Relaxed structures from a DFT study of the reaction GaCH3(g) → GaCH3* (adsorption of a growth species) on clean InAs(110)

They can include metastable forms and reference structures, such as a clean host or a free molecule. Learned potentials proposed many of the starting structures, and made any amorphous part.

A slab (As30CGaH15In30), relaxed in r2SCAN+rVV10 with the first 24 atoms held:
77
Lattice="12.9031 0 0 0 12.1652 0 0 0 27.5" pbc="T T F"
H 0 1.01 6
H 4.301 1.01 6
H 8.602 1.01 6
H 0 7.093 6
H 4.301 7.093 6
H 8.602 7.093 6
H 2.151 3.679 6.18
H 6.452 3.679 6.18
H 10.753 3.679 6.18
H 2.151 9.761 6.18
H 6.452 9.761 6.18
H 10.753 9.761 6.18
In 0 0 7.429
In 4.301 0 7.429
In 8.602 0 7.429
As 2.151 4.562 7.429
As 6.452 4.562 7.429
As 10.753 4.562 7.429
In 0 6.083 7.429
In 4.301 6.083 7.429
In 8.602 6.083 7.429
As 2.151 10.645 7.429
As 6.452 10.645 7.429
As 10.753 10.645 7.429
In 2.131 2.946 9.535
In 6.468 2.946 9.535
In 10.754 2.963 9.546
In 2.149 9.025 9.531
In 6.455 9.019 9.52
In 10.757 9.044 9.548
As 8.616 1.428 9.607
As 12.891 1.425 9.608
As 4.299 1.45 9.588
As 4.301 7.502 9.593
As 8.613 7.501 9.619
As 12.896 7.499 9.62
In 4.292 5.884 11.648
As 2.123 4.398 11.739
As 6.47 4.401 11.737
In 8.615 5.943 11.729
In 12.888 5.945 11.734
As 2.149 10.553 11.696
As 6.46 10.569 11.666
As 10.765 10.551 11.738
In 4.297 12.088 11.699
In 8.613 12.086 11.745
As 10.75 4.379 11.78
In 0.013 12.098 11.757
As 4.289 7.448 13.705
As 4.303 1.501 13.846
In 2.194 8.999 13.845
In 6.393 8.979 13.768
As 0.009 7.511 13.863
As 8.592 7.509 13.858
In 10.751 9.01 13.908
As 0.073 1.432 13.955
As 8.539 1.403 13.953
In 10.757 2.894 14.035
In 2.197 3.098 14.084
In 6.429 3.072 14.063
In 4.225 11.674 15.473
In 8.615 5.55 15.596
In 0.051 5.565 15.614
In 8.622 11.53 15.596
In 12.895 11.549 15.581
In 4.379 6.131 15.98
As 6.316 10.247 16.123
As 2.205 10.236 16.223
As 10.783 4.279 16.296
As 6.409 4.406 16.331
As 2.283 4.464 16.348
As 10.755 10.218 16.299
Ga 4.699 8.45 17.399
H 4.386 10.346 19.118
C 4.581 9.276 19.184
H 5.536 9.126 19.695
H 3.79 8.8 19.765

A slab (As30CGaH15In30), relaxed in r2SCAN+rVV10 with the first 24 atoms held:
77
Lattice="12.9031 0 0 0 12.1652 0 0 0 27.5" pbc="T T F"
H 0 1.01 6
H 4.301 1.01 6
H 8.602 1.01 6
H 0 7.093 6
H 4.301 7.093 6
H 8.602 7.093 6
H 2.151 3.679 6.18
H 6.452 3.679 6.18
H 10.753 3.679 6.18
H 2.151 9.761 6.18
H 6.452 9.761 6.18
H 10.753 9.761 6.18
In 0 0 7.429
In 4.301 0 7.429
In 8.602 0 7.429
As 2.151 4.562 7.429
As 6.452 4.562 7.429
As 10.753 4.562 7.429
In 0 6.083 7.429
In 4.301 6.083 7.429
In 8.602 6.083 7.429
As 2.151 10.645 7.429
As 6.452 10.645 7.429
As 10.753 10.645 7.429
In 2.129 2.946 9.534
In 6.469 2.946 9.535
In 10.753 2.964 9.547
In 2.147 9.024 9.53
In 6.454 9.02 9.521
In 10.755 9.045 9.548
As 8.616 1.427 9.608
As 12.889 1.424 9.609
As 4.299 1.451 9.587
As 4.3 7.503 9.592
As 8.613 7.501 9.619
As 12.894 7.499 9.62
In 4.292 5.882 11.644
As 2.121 4.398 11.737
As 6.471 4.401 11.736
In 8.614 5.943 11.731
In 12.886 5.945 11.734
As 2.147 10.554 11.695
As 6.458 10.568 11.668
As 10.762 10.552 11.739
In 4.296 12.088 11.698
In 8.609 12.088 11.748
As 10.749 4.378 11.782
In 0.01 12.097 11.758
As 4.289 7.446 13.699
As 4.3 1.507 13.84
In 2.195 8.997 13.84
In 6.389 8.979 13.772
As 0.008 7.511 13.863
As 8.589 7.51 13.86
In 10.749 9.01 13.908
As 0.072 1.427 13.958
As 8.535 1.403 13.957
In 10.755 2.892 14.038
In 2.192 3.099 14.082
In 6.426 3.077 14.065
In 4.232 11.682 15.468
In 0.043 5.565 15.613
In 8.607 5.552 15.599
In 8.618 11.527 15.598
In 12.896 11.542 15.586
In 4.364 6.137 15.978
As 6.311 10.247 16.128
As 2.219 10.234 16.219
As 10.775 4.279 16.297
As 6.398 4.413 16.333
As 2.274 4.464 16.346
As 10.754 10.214 16.301
Ga 4.641 8.464 17.392
H 4.304 10.354 19.11
C 4.531 9.29 19.178
H 5.495 9.169 19.678
H 3.758 8.794 19.767

A slab (As30CGaH15In30), relaxed in r2SCAN+rVV10 with the first 24 atoms held:
77
Lattice="12.9031 0 0 0 12.1652 0 0 0 27.5" pbc="T T F"
H 0 1.01 6
H 4.301 1.01 6
H 8.602 1.01 6
H 0 7.093 6
H 4.301 7.093 6
H 8.602 7.093 6
H 2.151 3.679 6.18
H 6.452 3.679 6.18
H 10.753 3.679 6.18
H 2.151 9.761 6.18
H 6.452 9.761 6.18
H 10.753 9.761 6.18
In 0 0 7.429
In 4.301 0 7.429
In 8.602 0 7.429
As 2.151 4.562 7.429
As 6.452 4.562 7.429
As 10.753 4.562 7.429
In 0 6.083 7.429
In 4.301 6.083 7.429
In 8.602 6.083 7.429
As 2.151 10.645 7.429
As 6.452 10.645 7.429
As 10.753 10.645 7.429
In 2.159 2.942 9.527
In 6.443 2.941 9.526
In 10.753 2.95 9.535
In 2.142 9.032 9.535
In 6.46 9.031 9.534
In 10.753 9.033 9.534
As 0.003 1.433 9.599
As 4.301 1.406 9.635
As 8.599 1.433 9.599
As 4.301 7.519 9.595
As 8.607 7.504 9.61
As 12.899 7.503 9.61
As 10.753 4.418 11.731
As 2.142 4.454 11.702
As 6.46 4.454 11.7
In 4.3 5.972 11.698
In 8.626 5.977 11.737
In 12.88 5.978 11.739
As 2.138 10.504 11.731
As 6.465 10.503 11.73
As 10.753 10.529 11.712
In 0 12.051 11.702
In 8.603 12.051 11.702
In 4.302 12.024 11.771
As 4.299 7.564 13.809
As 8.611 1.429 13.851
As 12.895 1.429 13.851
In 2.138 2.958 13.889
In 6.465 2.958 13.885
As 8.64 7.467 13.906
As 12.863 7.466 13.909
In 2.082 9.015 13.94
In 6.516 9.013 13.939
In 10.753 9.051 13.933
As 4.302 1.417 13.967
In 10.753 2.974 13.975
In 4.301 5.608 15.48
In 8.608 11.623 15.55
In 4.302 11.512 15.623
In 12.897 11.624 15.551
In 8.633 5.499 15.683
In 12.879 5.502 15.697
As 6.336 4.191 16.249
As 10.752 4.139 16.344
As 2.274 4.186 16.257
As 2.106 10.274 16.27
As 6.496 10.271 16.269
As 10.752 10.336 16.268
Ga 4.309 2.491 16.639
C 4.329 1.115 18.121
H 3.438 0.487 18.188
H 5.225 0.494 18.172
H 4.334 1.763 19.005

A slab (As30CGaH15In30), relaxed in r2SCAN+rVV10 with the first 24 atoms held:
77
Lattice="12.9031 0 0 0 12.1652 0 0 0 27.5" pbc="T T F"
H 0 1.01 6
H 4.301 1.01 6
H 8.602 1.01 6
H 0 7.093 6
H 4.301 7.093 6
H 8.602 7.093 6
H 2.151 3.679 6.18
H 6.452 3.679 6.18
H 10.753 3.679 6.18
H 2.151 9.761 6.18
H 6.452 9.761 6.18
H 10.753 9.761 6.18
In 0 0 7.429
In 4.301 0 7.429
In 8.602 0 7.429
As 2.151 4.562 7.429
As 6.452 4.562 7.429
As 10.753 4.562 7.429
In 0 6.083 7.429
In 4.301 6.083 7.429
In 8.602 6.083 7.429
As 2.151 10.645 7.429
As 6.452 10.645 7.429
As 10.753 10.645 7.429
In 2.129 2.945 9.534
In 6.472 2.945 9.534
In 10.752 2.964 9.547
In 2.147 9.022 9.525
In 6.455 9.021 9.524
In 10.752 9.046 9.549
As 8.616 1.425 9.61
As 12.888 1.425 9.609
As 4.301 1.453 9.585
As 4.301 7.502 9.592
As 8.613 7.5 9.62
As 12.892 7.5 9.62
In 4.3 5.876 11.639
As 2.123 4.398 11.735
As 6.478 4.398 11.736
In 8.618 5.943 11.733
In 12.886 5.943 11.732
As 2.145 10.563 11.68
As 6.456 10.564 11.678
As 10.752 10.554 11.739
In 4.3 12.091 11.695
As 10.752 4.373 11.787
In 0.002 12.095 11.756
In 8.6 12.095 11.756
As 4.299 7.442 13.691
As 4.3 1.517 13.835
In 2.206 8.987 13.801
In 6.394 8.985 13.796
As 0.01 7.512 13.859
As 8.591 7.512 13.859
In 10.752 9.01 13.905
As 0.071 1.411 13.967
As 8.528 1.409 13.967
In 10.752 2.886 14.046
In 2.181 3.094 14.077
In 6.419 3.092 14.077
In 4.294 11.69 15.457
In 0.019 5.563 15.608
In 8.584 5.562 15.606
In 8.604 11.522 15.6
In 12.899 11.523 15.599
In 4.304 6.151 15.98
As 2.27 10.227 16.173
As 6.323 10.229 16.166
As 10.753 4.283 16.299
As 2.242 4.449 16.342
As 6.362 4.446 16.341
As 10.752 10.206 16.302
Ga 4.328 8.507 17.391
C 4.318 9.303 19.201
H 3.424 9.908 19.351
H 5.201 9.922 19.356
H 4.322 8.491 19.932

A slab (As30CGaH15In30), relaxed in r2SCAN+rVV10 with the first 24 atoms held:
77
Lattice="12.9031 0 0 0 12.1652 0 0 0 27.5" pbc="T T F"
H 0 1.01 6
H 4.301 1.01 6
H 8.602 1.01 6
H 0 7.093 6
H 4.301 7.093 6
H 8.602 7.093 6
H 2.151 3.679 6.18
H 6.452 3.679 6.18
H 10.753 3.679 6.18
H 2.151 9.761 6.18
H 6.452 9.761 6.18
H 10.753 9.761 6.18
In 0 0 7.429
In 4.301 0 7.429
In 8.602 0 7.429
As 2.151 4.562 7.429
As 6.452 4.562 7.429
As 10.753 4.562 7.429
In 0 6.083 7.429
In 4.301 6.083 7.429
In 8.602 6.083 7.429
As 2.151 10.645 7.429
As 6.452 10.645 7.429
As 10.753 10.645 7.429
In 10.761 2.949 9.535
In 2.152 2.952 9.534
In 6.444 2.95 9.536
In 2.151 9.032 9.535
In 6.46 9.025 9.528
In 10.744 9.024 9.527
As 0.005 1.422 9.608
As 4.297 1.421 9.609
As 8.602 1.436 9.596
As 4.304 7.515 9.599
As 8.602 7.489 9.635
As 12.9 7.516 9.599
As 2.151 4.447 11.713
As 6.438 4.422 11.732
As 10.767 4.42 11.73
In 0.002 5.969 11.704
In 4.3 5.971 11.705
As 2.152 10.5 11.731
As 6.443 10.537 11.702
As 10.76 10.537 11.7
In 0.023 12.058 11.732
In 4.279 12.061 11.736
In 8.601 12.056 11.7
In 8.604 5.937 11.767
As 8.6 1.476 13.816
As 0.037 1.391 13.896
As 4.264 1.388 13.905
In 6.389 2.935 13.943
In 10.811 2.933 13.942
In 2.153 2.969 13.935
As 0.008 7.511 13.853
As 4.294 7.514 13.854
In 6.44 9.045 13.891
In 10.767 9.041 13.886
As 8.602 7.5 13.959
In 2.15 9.056 13.976
In 8.606 11.683 15.489
In 8.607 5.444 15.635
In 0.005 5.538 15.551
In 4.297 5.541 15.552
In 0.036 11.59 15.665
In 4.279 11.584 15.682
As 6.411 4.195 16.271
As 10.797 4.187 16.271
As 2.152 4.253 16.268
As 2.148 10.232 16.342
As 6.57 10.27 16.263
As 10.654 10.281 16.251
Ga 8.623 8.56 16.625
C 8.714 7.171 18.104
H 7.895 6.452 18.177
H 9.671 6.652 18.179
H 8.629 7.828 18.978

A slab (As30CGaH15In30), relaxed in r2SCAN+rVV10 with the first 24 atoms held:
77
Lattice="12.9031 0 0 0 12.1652 0 0 0 27.5" pbc="T T F"
H 0 1.01 6
H 4.301 1.01 6
H 8.602 1.01 6
H 0 7.093 6
H 4.301 7.093 6
H 8.602 7.093 6
H 2.151 3.679 6.18
H 6.452 3.679 6.18
H 10.753 3.679 6.18
H 2.151 9.761 6.18
H 6.452 9.761 6.18
H 10.753 9.761 6.18
In 0 0 7.429
In 4.301 0 7.429
In 8.602 0 7.429
As 2.151 4.562 7.429
As 6.452 4.562 7.429
As 10.753 4.562 7.429
In 0 6.083 7.429
In 4.301 6.083 7.429
In 8.602 6.083 7.429
As 2.151 10.645 7.429
As 6.452 10.645 7.429
As 10.753 10.645 7.429
In 6.435 2.947 9.537
In 10.761 2.949 9.536
In 2.148 2.961 9.543
In 2.159 9.039 9.545
In 6.451 9.027 9.533
In 10.755 9.019 9.516
As 0.008 1.43 9.604
As 4.289 1.427 9.605
As 8.598 1.443 9.596
As 0.009 7.503 9.619
As 4.3 7.498 9.618
As 8.602 7.503 9.596
As 6.428 4.398 11.745
As 10.752 4.408 11.734
In 4.287 5.944 11.731
In 8.578 5.907 11.668
In 12.899 5.949 11.734
As 2.177 10.536 11.739
As 6.449 10.537 11.711
As 10.766 10.578 11.656
In 0.034 12.076 11.73
In 4.322 12.096 11.75
In 8.588 12.082 11.713
As 2.137 4.401 11.761
As 8.563 7.462 13.743
In 10.68 8.982 13.742
As 12.876 1.404 13.917
As 4.37 1.477 13.914
As 8.608 1.451 13.884
As 4.292 7.502 13.863
As 12.878 7.5 13.879
In 2.134 9.013 13.927
In 6.454 9.013 13.893
In 2.162 2.928 14.008
In 10.747 3.017 14.019
In 6.527 3.089 14.086
In 4.263 11.614 15.538
In 8.427 11.61 15.512
In 0.046 5.516 15.6
In 4.385 5.57 15.622
In 0.028 11.548 15.567
In 8.746 6.051 15.964
As 10.631 10.298 16.094
As 2.22 4.267 16.299
As 10.766 4.305 16.293
As 2.153 10.261 16.291
As 6.373 10.25 16.265
As 6.616 4.458 16.362
Ga 10.263 7.951 17.182
H 12.798 8.01 17.67
C 11.915 7.761 18.265
H 12.017 6.756 18.68
H 11.875 8.481 19.087
